DFT results

Al2B2P3As(11-20) surface (space group P3m1, No. 156), 3.5 Å film
functional: GGA-PBEsol
electron affinity: 4.28 eV

V3S5 (space group P-1, No. 2), Hf-for-vanadium substitution (site 2 of 4), 1 in 12
functional: BEEF-vdW
remark: doubtful: it includes the strain energy of another functional's geometry
substitution energy: -1.50 eV

Rh5Cu(110) surface (space group P4/mmm, No. 123), 5.7 Å film
functional: LDA
work function: 5.31 eV

ScMnSi (space group P4/nmm, No. 129)
functional: GGA-PBEsol
density of states within about 0.2 eV of the Fermi level: 0.793 states/eV per atom
spin polarisation near the Fermi level: -18.18 %
largest spin moment on one atom: 1.933 μB